DFT results

Formula  Space group  Case  Functional  Result
CaHgOSe  P3m1  -  MACE-MPA-0 (machine-learned potential)  cell volume per atom 24.4 Å³/atom
ordered Hf₀.₅Zr₀.₂₅Ti₀.₂₅O₂  I4̄  +2.4% (100) biaxial strain, out-of-plane dimension fixed  HSE06  theoretical energy band gap 5.10 eV